Computed values

## GaInAsSb [R3m, No. 160], (10-10) plane strained biaxially by +2%
PBEsol results
atomic volume: 29.2 Å3/atom

## ordered ZnS0.5Se0.5 [P-4m2, No. 115]
PBEsol+D3(BJ) results
atomic volume: 20.1 Å3/atom

## Ag2TaNbO6 [R3], +3% biaxial strain in the (0001) plane
PBEsol results
atomic volume: 12.3 Å3/atom

## ordered CdS0.5Se0.5 [P3m1, No. 156], (0001) plane strained biaxially by -3.6%
PBE results
atomic volume: 26.8 Å3/atom